PET-OMat-S+D3(BJ) (machine-learned potential) run on Ga2InN3 (P-3m1), under uniaxial strain of +1% in the [11-20] direction finished: volume = 10.7 Å³ per atom
r2SCAN run on CsP4F13 (I-4) finished: volume = 17.3 Å³ per atom
PBE run on SrAl2HfO6 (P4/mmm) finished: volume = 10.2 Å³ per atom
CHGNet 0.3.0 (machine-learned potential) run on Si3GeC2 (Cc), +1.2% biaxial strain in the (001) plane finished: volume = 13.4 Å³ per atom
PBE run on Ru4GeSi3 (R3), under uniaxial strain of +1.5% in the [0001] direction finished: volume = 13.7 Å³ per atom
r²SCAN+SOC run on CdZnS2 (P3m1), under 6 GPa finished: volume = 20.7 Å³ per atom
GFN1-xTB (tight binding) run on HfSi3C2Ge2 (P3m1) finished: volume = 16.6 Å³ per atom
PBEsol run on Hf3GeO8 (Cmmm) finished: volume = 11.7 Å³ per atom